Simulation summary

orthorhombic nickel monoaluminide [Pnma] was studied in GGA-PBE, where its density of states within about 0.2 eV of the Fermi energy equals 0.384 states/eV per atom.

Within GGA-PBE, orthorhombic Al2LaBaGe2 [Pmm2] is found to have a density of states within about 0.2 eV of the Fermi energy of 0.414 states/eV per atom.

tetragonal NbRuSr2O6 [P4/mmm] (+2% uniaxial strain along [001]) was studied in r²SCAN, where its density of states within about 0.2 eV of the Fermi energy equals 0.165 states/eV per atom, its near-E_F spin polarization equals -98.47 % and its maximum site-projected spin moment equals 0.790 μB.

Within LAK, trigonal PtTiS2Se2 [P-3m1] is found to have a density of states within about 0.2 eV of the Fermi energy of 0.129 states/eV per atom.

Ta2Nb3N5 [P-6m2] was studied in GGA-PBEsol, where its density of states within about 0.2 eV of the Fermi energy equals 0.080 states/eV per atom.

tetragonal RhLaSi3 [I4mm] was studied in rSCAN, where its density of states within about 0.2 eV of the Fermi energy equals 0.333 states/eV per atom.

Within GGA-PBE, CoNiGe2 [Pmc21] (+1.5% biaxial strain in the (100) plane, other dimensions held) is found to have a density of states within about 0.2 eV of the Fermi energy of 0.408 states/eV per atom, an energy difference ΔE with respect to the unstrained lattice of 5.738 meV/atom and a mean in-plane stress σ_∥ (positive = tensile) of 4.413 GPa.

Within revPBE, tetragonal FeAlNi2 [P4/mmm] is found to have a density of states within about 0.2 eV of the Fermi energy of 0.778 states/eV per atom, an average electron speed at the Fermi level of 3.199 10⁵ m/s, a near-E_F spin polarization of -52.69 % and a maximum site-projected spin moment of 2.795 μB.

tetragonal FeMn [P4/mmm] was studied in r²SCAN (remark: doubtful), where its density of states within about 0.2 eV of the Fermi energy equals 1.385 states/eV per atom and its average electron speed at the Fermi level equals 3.325 10⁵ m/s.

Within LDA, CrMoN2 [P-3m1] (+2.4% biaxial strain in the (0001) plane) (remark: doubtful) is found to have a density of states within about 0.2 eV of the Fermi energy of 0.670 states/eV per atom, an average electron speed at the Fermi level of 4.255 10⁵ m/s, an energy difference ΔE with respect to the unstrained lattice of 22.42 meV/atom and a mean in-plane stress σ_∥ (positive = tensile) of 16.26 GPa.

hexagonal ReWS2Te2 [P-6m2] was studied in rev-vdW-DF2, where its density of states within about 0.2 eV of the Fermi energy equals 0.323 states/eV per atom.

Within r²SCAN, Ru3Cu3Al2 [R-3m] (on the lattice of Ag3Cu3Al2) is found to have a density of states within about 0.2 eV of the Fermi energy of 0.795 states/eV per atom.

Li4NbO4 [I4/m] (at 8 GPa) was studied in r²SCAN+rVV10, where its density of states within about 0.2 eV of the Fermi energy equals 0.027 states/eV per atom.

Within GGA-PBE, hexagonal PtSrSb [P-6m2] (+0.75% biaxial strain in the (0001) plane) is found to have a density of states within about 0.2 eV of the Fermi energy of 0.502 states/eV per atom, an average electron speed at the Fermi level of 5.955 10⁵ m/s, an energy difference ΔE with respect to the unstrained lattice of 1.376 meV/atom and a mean in-plane stress σ_∥ (positive = tensile) of 1.198 GPa.

Within rev-vdW-DF2, trigonal ordered HfSSe0.5Te0.5 [P3m1] (-1.2% biaxial strain in the (0001) plane) is found to have a density of states within about 0.2 eV of the Fermi energy of 0.383 states/eV per atom, an energy difference ΔE with respect to the unstrained lattice of 3.480 meV/atom and a mean in-plane stress σ_∥ (positive = tensile) of -1.812 GPa.

NiAgRu2 [P4mm] (on the lattice of NiAgCu2) was studied in GGA-PBE, where its density of states within about 0.2 eV of the Fermi energy equals 1.141 states/eV per atom, its average electron speed at the Fermi level equals 3.149 10⁵ m/s, its ħω_p (directional average) equals 5.758 eV, its unscreened plasma energy in the basal plane equals 6.267 eV, its Drude plasma energy ħω_p along the c axis equals 4.574 eV and its directionally averaged resistivity–mean free path product equals 5.985 10⁻¹⁶ Ω m².

Within GGA-PBE, monoclinic ordered FeS0.5Se0.5 [P21/m] (remark: doubtful) is found to have a density of states within about 0.2 eV of the Fermi energy of 0.458 states/eV per atom.

Within GGA-PBE, Mn3FeGe4 [R3] (at 2 GPa) is found to have a density of states within about 0.2 eV of the Fermi energy of 0.524 states/eV per atom, a near-E_F spin polarization of -51.84 % and a maximum site-projected spin moment of 2.024 μB.

rock-salt zirconium nitride [Fm-3m] (at 10 GPa) was studied in SCAN, where its density of states within about 0.2 eV of the Fermi energy equals 0.313 states/eV per atom and its average electron speed at the Fermi level equals 10.70 10⁵ m/s.

Within vdW-DF-cx, a two-dimensional crystal of Mo2WNbS5Se3 (+2% biaxial strain in its plane) is found to have a density of states within about 0.2 eV of the Fermi energy of 0.289 states/eV per atom.

Ag [Fm-3m] was studied in r²SCAN+D3(BJ), where its density of states within about 0.2 eV of the Fermi energy equals 0.254 states/eV per atom and its average electron speed at the Fermi level equals 14.81 10⁵ m/s.

Within LDA, hexagonal SnFe3Mn3Ge [P-6m2] is found to have a density of states within about 0.2 eV of the Fermi energy of 0.883 states/eV per atom, a near-E_F spin polarization of 19.75 % and a maximum site-projected spin moment of 1.774 μB.

cubic Ti4CN3 [Pm-3m] (at 7.5 GPa) was studied in GGA-PBE, where its density of states within about 0.2 eV of the Fermi energy equals 0.355 states/eV per atom.

zinc-blende gallium bismuthide (-0.5% uniaxial strain along [110]) was studied in PBEsol+SOC, where its density of states within about 0.2 eV of the Fermi energy equals 0.122 states/eV per atom, its energy difference ΔE with respect to the unstrained lattice equals 0.129 meV/atom and its applied uniaxial stress (σ > 0 for tension) equals -0.260 GPa.